With Boltzmann equation in r2SCAN, we obtain for AgMg2GaTe4 in I-42m, no. 121 a fraction of the phonon thermal conductivity carried by interband tunneling at 300 K (r2SCAN BTE) of 2.72 %, a κL,max/κL,min at 300 K (r2SCAN, BTE) of 1.01, a smallest eigenvalue of the κL tensor at 300 K (r2SCAN-BTE) of 2.70 W/(m·K), an average relative linewidth ⟨Γ/ω⟩ at 300 K from the r2SCAN phonon Boltzmann equation of 1.52 % and an average lattice thermal conductivity at 300 K (r2SCAN) of 2.71 W/(m·K). With Boltzmann equation in r2SCAN+rVV10, we obtain for ZrSnTe4 in Cmc21, no. 36 a fraction of the phonon thermal conductivity carried by interband tunneling at 300 K (r2SCAN BTE) of 2.00 %, a κL,max/κL,min at 300 K (r2SCAN, BTE) of 7.21, a smallest eigenvalue of the κL tensor at 300 K (r2SCAN-BTE) of 0.83 W/(m·K), an average relative linewidth ⟨Γ/ω⟩ at 300 K from the r2SCAN phonon Boltzmann equation of 1.70 %, an orientation-averaged phonon thermal conductivity at 300 K from r²SCAN Boltzmann transport calculations of 2.92 W/(m·K) and a r²SCAN+rVV10 κl,avg at T = 300 K and grain size d = 20 nm of 1.01 W/(m·K). In the lab, As2Se3 (phase not stated) shows a thermal conductivity of 1.4 W/(m K) (polycrystal, 300 K, approximate value). With Boltzmann equation in r2SCAN+rVV10, we obtain for α-arsenic(III) selenide a fraction of the phonon thermal conductivity carried by interband tunneling at 300 K (r2SCAN BTE) of 4.42 %, a κL,max/κL,min at 300 K (r2SCAN, BTE) of 4.79, a smallest eigenvalue of the κL tensor at 300 K (r2SCAN-BTE) of 0.69 W/(m·K), an average relative linewidth ⟨Γ/ω⟩ at 300 K from the r2SCAN phonon Boltzmann equation of 1.19 % and an average lattice thermal conductivity at 300 K (r2SCAN+rVV10) of 1.9 W/(m·K). Calculations on huntite-type yttrium gallium borate with Boltzmann equation in r2SCAN yield a fraction of the phonon thermal conductivity carried by interband tunneling at 300 K (r2SCAN BTE) of 12.00 %, a κL,max/κL,min at 300 K (r2SCAN, BTE) of 1.30, a smallest eigenvalue of the κL tensor at 300 K (r2SCAN-BTE) of 4.08 W/(m·K), an average relative linewidth ⟨Γ/ω⟩ at 300 K from the r2SCAN phonon Boltzmann equation of 2.00 % and an average lattice thermal conductivity at 300 K (r2SCAN) of 4.49 W/(m·K). Calculations on Ag3P11 in Cm, no. 8 with Boltzmann equation in r2SCAN yield a fraction of the phonon thermal conductivity carried by interband tunneling at 300 K (r2SCAN BTE) of 6.51 %, a r2SCAN anisotropy ratio (max/min) of the lattice thermal conductivity κL at 300 K of 1.34, a lattice thermal conductivity along the least conductive direction at 300 K (r2SCAN) of 1.68 W/(m·K), a r2SCAN average phonon linewidth-to-frequency ratio at 300 K of 2.1 % and an orientation-averaged phonon thermal conductivity at 300 K from r²SCAN Boltzmann transport calculations of 1.98 W/(m·K). With Boltzmann equation in r2SCAN, we obtain for lithium beryllium silicate (Li2BeSiO4) in C2221, no. 20 a fraction of the phonon thermal conductivity carried by interband tunneling at 300 K (r2SCAN BTE) of 4.07 %, a r2SCAN anisotropy ratio (max/min) of the lattice thermal conductivity κL at 300 K of 1.46, a lattice thermal conductivity along the least conductive direction at 300 K (r2SCAN) of 13.12 W/(m·K), a r2SCAN average phonon linewidth-to-frequency ratio at 300 K of 1.8 % and an orientation-averaged phonon thermal conductivity at 300 K from r²SCAN Boltzmann transport calculations of 15.47 W/(m·K). Calculations on Cd5TeS4 in I-4m2, no. 119 with Boltzmann equation in r2SCAN+rVV10 yield a fraction of the phonon thermal conductivity carried by interband tunneling at 300 K (r2SCAN BTE) of 3.10 %, a κL,max/κL,min at 300 K (r2SCAN, BTE) of 1.62, a smallest eigenvalue of the κL tensor at 300 K (r2SCAN-BTE) of 2.46 W/(m·K), a mean phonon Γ/ω (r2SCAN+vdW, 300 K) of 1.5 % and an orientation-averaged phonon thermal conductivity at 300 K from r²SCAN Boltzmann transport calculations of 3.48 W/(m·K). With Boltzmann equation in r2SCAN, we obtain for Al8SiO14 in Pmc21, no. 26 a fraction of the phonon thermal conductivity carried by interband tunneling at 300 K (r2SCAN BTE) of 4.00 % and an average relative linewidth ⟨Γ/ω⟩ at 300 K from the r2SCAN phonon Boltzmann equation of 0.90 %. Calculations on BaLaGaO4 in P212121 with Boltzmann equation in r2SCAN yield a fraction of the phonon thermal conductivity carried by interband tunneling at 300 K (r2SCAN BTE) of 21.00 %, a κL,max/κL,min at 300 K (r2SCAN, BTE) of 1.05, a smallest eigenvalue of the κL tensor at 300 K (r2SCAN-BTE) of 1.98 W/(m·K), a r2SCAN average phonon linewidth-to-frequency ratio at 300 K of 3.2 % and an orientation-averaged phonon thermal conductivity at 300 K from r²SCAN Boltzmann transport calculations of 2.04 W/(m·K). With Boltzmann equation in r2SCAN, we obtain for NaLa(CO3)2 in Pmc21, no. 26 a fraction of the phonon thermal conductivity carried by interband tunneling at 300 K (r2SCAN BTE) of 23.16 %, a κL,max/κL,min at 300 K (r2SCAN, BTE) of 1.44, a lattice thermal conductivity along the least conductive direction at 300 K (r2SCAN) of 1.33 W/(m·K), an average relative linewidth ⟨Γ/ω⟩ at 300 K from the r2SCAN phonon Boltzmann equation of 4.50 % and an orientation-averaged phonon thermal conductivity at 300 K from r²SCAN Boltzmann transport calculations of 1.70 W/(m·K). Calculations on potassium tetrasilicate (K2Si4O9) in P-1, no. 2 with Boltzmann equation in r2SCAN yield a fraction of the phonon thermal conductivity carried by interband tunneling at 300 K (r2SCAN BTE) of 35.00 %, a κL,max/κL,min at 300 K (r2SCAN, BTE) of 3.03, a lattice thermal conductivity along the least conductive direction at 300 K (r2SCAN) of 0.71 W/(m·K), an average relative linewidth ⟨Γ/ω⟩ at 300 K from the r2SCAN phonon Boltzmann equation of 5.70 % and an orientation-averaged phonon thermal conductivity at 300 K from r²SCAN Boltzmann transport calculations of 1.42 W/(m·K). Calculations on Cs2NiCl5 in P4/mmm with Boltzmann equation in r2SCAN yield a fraction of the phonon thermal conductivity carried by interband tunneling at 300 K (r2SCAN BTE) of 11.19 % and an average relative linewidth ⟨Γ/ω⟩ at 300 K from the r2SCAN phonon Boltzmann equation of 5.95 %. With Boltzmann equation in r2SCAN, we obtain for spinel magnesium orthogermanate a fraction of the phonon thermal conductivity carried by interband tunneling at 300 K (r2SCAN BTE) of 2.00 %, a κL,max/κL,min at 300 K (r2SCAN, BTE) of 1.00, a smallest eigenvalue of the κL tensor at 300 K (r2SCAN-BTE) of 34.29 W/(m·K), an average relative linewidth ⟨Γ/ω⟩ at 300 K from the r2SCAN phonon Boltzmann equation of 0.76 %, an orientation-averaged phonon thermal conductivity at 300 K from r²SCAN Boltzmann transport calculations of 34.29 W/(m·K) and an average lattice thermal conductivity at 300 K for a grain size of 50 nm (r2SCAN) of 13.1 W/(m·K). With Boltzmann equation in r2SCAN, we obtain for orthorhombic indium vanadate a fraction of the phonon thermal conductivity carried by interband tunneling at 300 K (r2SCAN BTE) of 1.79 %, a κL,max/κL,min at 300 K (r2SCAN, BTE) of 1.61, a lattice thermal conductivity along the least conductive direction at 300 K (r2SCAN) of 9.30 W/(m·K), an average relative linewidth ⟨Γ/ω⟩ at 300 K from the r2SCAN phonon Boltzmann equation of 1.53 % and an orientation-averaged phonon thermal conductivity at 300 K from r²SCAN Boltzmann transport calculations of 11.87 W/(m·K). With Boltzmann equation in r2SCAN, we obtain for HgZnS2 in R3m a fraction of the phonon thermal conductivity carried by interband tunneling at 300 K (r2SCAN BTE) of 6.08 %, a κL,max/κL,min at 300 K (r2SCAN, BTE) of 1.70, a smallest eigenvalue of the κL tensor at 300 K (r2SCAN-BTE) of 1.15 W/(m·K), an average relative linewidth ⟨Γ/ω⟩ at 300 K from the r2SCAN phonon Boltzmann equation of 4.75 % and an average lattice thermal conductivity at 300 K (r2SCAN) of 1.69 W/(m·K). Calculations on MgZn2S3 in Cmc21, no. 36 with Boltzmann equation in r2SCAN+rVV10 yield a fraction of the phonon thermal conductivity carried by interband tunneling at 300 K (r2SCAN BTE) of 0.94 %, a κL,max/κL,min at 300 K (r2SCAN, BTE) of 1.17, a κ_lat along the lowest-conductivity axis (T = 300 K, r2SCAN+rVV10) of 14.56 W/(m·K), an average relative linewidth ⟨Γ/ω⟩ at 300 K from the r2SCAN phonon Boltzmann equation of 1.35 % and an orientation-averaged phonon thermal conductivity at 300 K from r²SCAN Boltzmann transport calculations of 15.70 W/(m·K).